Simulation summary

With PBE, we obtain for the hexagonal zinc telluride (10-10) surface [P6_3mc] (7.5-Å-thick slab) a mean nearest-neighbor separation of 2.602 Å, a film thickness measured between the outermost atomic centers of 5.519 Å and a minimum nearest-neighbour distance of 2.557 Å.
With rev-vdW-DF2, we obtain for a free-standing 2D crystal of rucklidgeite (PbBi2Te4) (1L) a mean nearest-neighbor separation of 3.142 Å, a thickness d from the bottommost to the topmost atom of 11.41 Å and a lattice parameter a of 4.438 Å.
Calculations on the (0001) surface plane of molybdenum thallium selenide Mo3TlSe3 [P6_3/m] (6.7-Å-thick slab) with PBEsol yield a mean nearest-neighbor separation of 2.644 Å, a film thickness measured between the outermost atomic centers of 4.513 Å and a minimum nearest-neighbour distance of 2.458 Å.
With r²SCAN, we obtain for the InAlPSb (11-20) surface [R3m] (8.5-Å-thick slab) a mean nearest-neighbor separation of 2.467 Å, a film thickness measured between the outermost atomic centers of 7.222 Å and a minimum nearest-neighbour distance of 2.308 Å.
Calculations on the (100) surface plane of scandium indium nitride Sc5InN6 [C2/m] (9.5-Å-thick slab) with PBEsol yield a mean nearest-neighbor separation of 2.123 Å, a film thickness measured between the outermost atomic centers of 8.028 Å and a minimum nearest-neighbour distance of 2.095 Å.
Calculations on a thin film exposing the (0001) face of elemental antimony (Sb) (thickness ~15 Å, Bi replacing the outermost Sb atoms) with PBEsol yield a mean nearest-neighbor separation of 2.948 Å, a thickness d from the bottommost to the topmost atom of 12.76 Å and a separation between a replacement atom and the closest atom in the rest of the thin film of 2.973 Å.
Calculations on the In3PAsSb (100) surface [Imm2] (10.9-Å-thick slab) with PBEsol yield a mean nearest-neighbor separation of 2.618 Å, a film thickness measured between the outermost atomic centers of 9.624 Å and a minimum nearest-neighbour distance of 2.520 Å.
Calculations on a free-standing 2D crystal of palladium titanium molybdenum sulfide PdTiMoS6 [Cm] (1L) with PBE+D3(BJ) yield a mean nearest-neighbor separation of 2.384 Å, a thickness d from the bottommost to the topmost atom of 3.651 Å, a lattice parameter a of 3.130 Å and a cell parameter along the b axis of 17.89 Å.
With PBE, we obtain for the (001) surface plane of dicopper antimonide (Cu2Sb) [P4/nmm] (18.4-Å-thick slab) a mean nearest-neighbor separation of 2.610 Å, a film thickness measured between the outermost atomic centers of 16.15 Å and a minimum nearest-neighbour distance of 2.533 Å.
With PBE, we obtain for the (010) surface plane of barium aluminum silicide BaAl2Si2 [Pnma] (8.5-Å-thick slab) a mean nearest-neighbor separation of 2.637 Å, a film thickness measured between the outermost atomic centers of 6.690 Å and a minimum nearest-neighbour distance of 2.429 Å.
Calculations on the (010) surface of CoNiGeSi [P21/m] (6.5 Å film) with PBEsol yield a mean nearest-neighbor separation of 2.237 Å, a film thickness measured between the outermost atomic centers of 4.918 Å and a minimum nearest-neighbour distance of 2.188 Å.
Calculations on a free-standing 2D crystal of α-tin(II) oxide [P4/nmm] (thickness of 2 layers) with PBE+D3(BJ) yield a mean nearest-neighbor separation of 2.246 Å, a thickness d from the bottommost to the topmost atom of 7.176 Å and an average layer spacing d_avg of 4.823 Å.
Calculations on the (100) surface of HfO2 [P42/nmc] (8.9 Å film) with PBEsol (remark: doubtful) yield a mean nearest-neighbor separation of 2.058 Å and a minimum nearest-neighbour distance of 2.012 Å.
Calculations on the (101) surface plane of ruthenium nickel silicide RuNiSi4 [P4/mmm] (6.4-Å-thick slab) with PBEsol yield a mean nearest-neighbor separation of 2.308 Å, a film thickness measured between the outermost atomic centers of 4.479 Å and a minimum nearest-neighbour distance of 2.252 Å.
With PBEsol, we obtain for the (100) surface plane of palladium nickel germanide PdNiGe2 [Pmn2_1] (3.5-Å-thick slab) a mean nearest-neighbor separation of 2.442 Å, a film thickness measured between the outermost atomic centers of 2.694 Å and a minimum nearest-neighbour distance of 2.442 Å.
With PBEsol, we obtain for the (010) surface plane of iron tetraboride (FeB4) [Pnnm] (5.3-Å-thick slab) a mean nearest-neighbor separation of 1.729 Å, a film thickness measured between the outermost atomic centers of 4.638 Å and a minimum nearest-neighbour distance of 1.621 Å.
Calculations on a free-standing 2D crystal of niobium(IV) selenide (NbSe2) [R-3m] (thickness of 3 layers) with PBE+D3(BJ) yield a mean nearest-neighbor separation of 2.595 Å, a thickness d from the bottommost to the topmost atom of 16.06 Å and an average layer spacing d_avg of 6.338 Å.
Calculations on the (10-10) surface plane of InSn intermetallic [P6_3/mmc] (4.0-Å-thick slab) with PBE yield a mean nearest-neighbor separation of 3.026 Å, a film thickness measured between the outermost atomic centers of 2.162 Å and a minimum nearest-neighbour distance of 3.026 Å.
With PBE, we obtain for a sheet of SnGeH (with Cl for the outermost H) a mean nearest-neighbor separation of 2.399 Å, a thickness d from the bottommost to the topmost atom of 8.887 Å and a separation between a replacement atom and the closest atom in the rest of the thin film of 2.352 Å.
Calculations on the (11-20) surface plane of CdPb intermetallic [P-6m2] (8.5-Å-thick slab) with PBEsol yield a mean nearest-neighbor separation of 3.050 Å, a film thickness measured between the outermost atomic centers of 6.758 Å and a minimum nearest-neighbour distance of 2.920 Å.
Calculations on a free-standing 2D crystal of Ti2CO2 [I-4m2] (1L) with PBE+D3(BJ) yield a mean nearest-neighbor separation of 1.878 Å, a thickness d from the bottommost to the topmost atom of 4.205 Å and a lattice parameter a of 3.240 Å.
With PBEsol, we obtain for the (11-20) surface plane of magnesium mercury zinc sulfide MgHgZn2S4 [P3m1] (9.8-Å-thick slab) a mean nearest-neighbor separation of 2.344 Å, a film thickness measured between the outermost atomic centers of 8.742 Å and a minimum nearest-neighbour distance of 2.231 Å.
Calculations on the (11-20) surface plane of magnesium zinc oxide MgZnO2 [R3m] (4.8-Å-thick slab) with LDA yield a mean nearest-neighbor separation of 1.874 Å, a film thickness measured between the outermost atomic centers of 3.229 Å and a minimum nearest-neighbour distance of 1.829 Å.
Calculations on the fluorite cadmium difluoride (110) surface (15.2-Å-thick slab) with PBEsol yield a mean nearest-neighbor separation of 2.296 Å, a film thickness measured between the outermost atomic centers of 13.39 Å and a minimum nearest-neighbour distance of 2.244 Å.
With r²SCAN, we obtain for the CdBe4S3Se2 (11-20) surface [R3m] (5.4-Å-thick slab) a mean nearest-neighbor separation of 2.115 Å, a film thickness measured between the outermost atomic centers of 4.515 Å and a minimum nearest-neighbour distance of 2.010 Å.
With PBEsol, we obtain for the C7Si (11-20) surface [P3m1] (5.3-Å-thick slab) a mean nearest-neighbor separation of 1.435 Å, a film thickness measured between the outermost atomic centers of 4.791 Å and a minimum nearest-neighbour distance of 1.366 Å.
With PBE, we obtain for the (11-20) surface of InGa3P4 [P3m1] (9.9 Å film) a mean nearest-neighbor separation of 2.382 Å, a film thickness measured between the outermost atomic centers of 8.769 Å and a minimum nearest-neighbour distance of 2.311 Å.
Calculations on the (110) surface of Ni2MnIn [Fm-3m] (8.4 Å film) with PBEsol yield a mean nearest-neighbor separation of 2.493 Å, a film thickness measured between the outermost atomic centers of 6.967 Å and a minimum nearest-neighbour distance of 2.444 Å.
Calculations on a (100) film of HfTiGeSi3 (about 9 Å thick (on the ordered crystal's own axes), with Pd for the outermost Ge) with PBEsol yield a mean nearest-neighbor separation of 2.531 Å, a thickness d from the bottommost to the topmost atom of 6.688 Å and a separation between a replacement atom and the closest atom in the rest of the thin film of 2.521 Å.
Calculations on the full-Heusler NbFe2Al (110) surface [Fm-3m] (6.3-Å-thick slab) with PBE (remark: doubtful) yield a mean nearest-neighbor separation of 2.490 Å, a film thickness measured between the outermost atomic centers of 4.393 Å and a minimum nearest-neighbour distance of 2.436 Å.
With PBE, we obtain for the (010) surface of VRuO4 [Cmmm] (13.3 Å film) a mean nearest-neighbor separation of 1.860 Å, a film thickness measured between the outermost atomic centers of 13.20 Å and a minimum nearest-neighbour distance of 1.712 Å.
With PBE, we obtain for the (010) surface plane of hafnium tin oxide HfSnO4 [P2_1/m] (7.0-Å-thick slab) a mean nearest-neighbor separation of 1.999 Å, a film thickness measured between the outermost atomic centers of 6.305 Å and a minimum nearest-neighbour distance of 1.956 Å.